Simulation summary

Formula, Space group, System, Functional, Remark, Result, lab value
AsIn2P, P3m1, "silicon-for-arsenic substitution (site 3 of 3), 8.33% Si", HSE06 hybrid DFT, doubtful, computed widest gap in the density of states around EF 0.502 eV; M_tot per cell 0.000 μ_B; maximum local spin moment 0.000 μ_B, -
Al4AsP3(11-20) surface, R3m, 3.9 Å film, HSE06 hybrid DFT, -, ionization potential (IP) 6.44 eV, -
HfO4Zr, Pmmn, -, DFT (PBE), doubtful: it includes the strain energy of another functional's geometry, E_f -3.48 eV/atom, -
CGe3, Cm, "arsenic-for-germanium substitution (site 1 of 12), 1 in 36", MACE-MPA-0 (machine-learned potential), -, ΔE_sub 0.72 eV, -
PdRu3, Pm-3m, -, PET-OMAD-S (machine-learned potential), -, E_f 0.27 eV/atom, -
Hf3Se5Te3Zr, Pm, -, TPSS, -, computed HOMO-LUMO gap 0.000 eV, -
HfZrNbN3, Imm2, -, PET-MAD-S 1.6 (machine-learned potential), -, E_f -1.69 eV/atom, -
BiFeMnO6Ru, R3, -, DFT (PBEsol), not the ground state; doubtful: the cell and its end members may not have kept one structure, formation energy referenced to the R3 phases of MnBiFe2O6 and MnBiRu2O6 -22.56 meV/atom, -
GeSi3, R3m, under +1.5% of biaxial strain in the (0001) plane ({111} on the underlying cubic axes), DFT (PBE), -, a-axis length 3.978 Å; unit-cell edge length c 19.09 Å, -
CN7Si6, P1, middle pair, DFT (PBEsol), -, maximum local spin moment 0.358 μ_B; energy change ΔE on forming the pair from isolated defects -0.163 eV, -
monoclinic HfO2, P21/c, "neutral hafnium-site vacancy, 24-atom cell, Hf-rich", DFT (PBE), doubtful: it includes the strain energy of another functional's geometry, defect formation enthalpy ΔHf 16.18 eV, -
InNa(110) surface, Pm-3m, 16.1 Å film, DFT (PBE), -, average DOS within approximately ±0.2 eV of the Fermi level 0.539 states/eV per atom, -
Hf2MoO10W, Cm, -, DFT (PBEsol), -, computed bandgap 0.39 eV, -
Hf4N5Zr, Immm, -, r2SCAN meta-GGA, -, average volume per atom 11.6 Å³/atom, -
4H-SZn, -, "neutral zinc-site vacancy (site 1 of 2), under +1.6% of biaxial strain in the (0001) plane, 32-atom cell", DFT (PBEsol), "doubtful: the moment doesn't fit the electron count, so bands are partly filled on this k-mesh", M_tot per cell 0.567 μ_B; maximum local spin moment 0.092 μ_B, -
Ca4S5Sr(11-20) surface, R-3m, 6.1 Å film, r2SCAN meta-GGA, -, ionization potential (IP) 4.12 eV, -
NiRu(101) surface, P4/mmm, 17.0 Å film, SevenNet-l3i5 (machine-learned potential), -, surface energy σ 1.88 J/m², -
SrNi2Ge2, I4/mmm, "(100) surface, 4.1 Å film", SevenNet-l3i5 (machine-learned potential), -, surface energy σ 0.71 J/m², -
CdMgO2(10-10) surface, R-3m, 3.6 Å film, HSE03, -, conduction band minimum below the vacuum level 4.05 eV, -
MgCdTeS, Cm, -, PET-MAD-S 1.6+D3(BJ) (machine-learned potential), -, E_f -1.02 eV/atom, -
PtNiGeSi, Pmc21, "(010) surface, 17.7 Å film", DFT (PBEsol), -, ⟨dNN⟩ 2.340 Å; slab thickness between the outermost nuclei 16.15 Å; shortest interatomic distance d_min 2.297 Å, -
CaPd5Se, P4/mmm, "indium-for-calcium substitution, 1 in 4", PET-OMat-S (machine-learned potential), -, ΔE_sub 0.40 eV, -
rock-salt YN, Fm-3m, "P substituting for N, 1 in 16", LAK, -, computed widest gap in the density of states around EF 0.653 eV; computed HOMO-LUMO gap 0.653 eV, undoped YN (Fm-3m): band gap = 1.5 eV
cubic perovskite O3SrTi, -, "neutral strontium-site vacancy, 40-atom cell, from the pure elements", PET-OMat-S+D3(BJ) (machine-learned potential), -, defect formation enthalpy ΔHf 8.73 eV, -
perovskite CrLuO3(100) surface, -, 5.5 Å film, PET-OMat-S (machine-learned potential), not the ground state, surface energy σ 1.59 J/m², -
BiCuOTe(100) surface, P4/nmm, 8.0 Å film, DFT (PBEsol), -, ionization potential (IP) 3.81 eV, -
MnFe2Pd3Ni6, Pm, "neutral Fe-on-Pd antisite (next to 2 Fe, 2 Mn, 6 Ni and 2 Pd), 24-atom cell, from the pure elements", SevenNet-l3i5 (machine-learned potential), -, defect formation enthalpy ΔHf 0.10 eV, -
Si2SnGe, P4/mmm, "(110) surface, 10.9 Å film", DFT (PBEsol), -, average DOS within approximately ±0.2 eV of the Fermi level 0.417 states/eV per atom, -
BiSbSnTe4, R3m, "zirconium-for-bismuth substitution, 1 in 4", rev-vdW-DF2, -, a-axis length 4.403 Å; unit-cell edge length c 41.47 Å; mean dopant-site bond length (CN = 6) 2.956 Å; atomic volume change ΔΩ/Ω0 -0.551 %, -
1T-Se2Ti, -, "freestanding sheet, 4 layers", PBE+D3(BJ), -, energy of cleavage 0.61 J/m², -
Bi4GeSe8Sn, -, freestanding sheet, PBE+D3(BJ), doubtful, workfunction 5.53 eV, -
AlCo2Nb, P4/mmm, "neutral aluminum on the cobalt site, 32-atom cell", DFT-LDA, -, average DOS within approximately ±0.4 eV of the Fermi level 0.737 states/eV per atom, -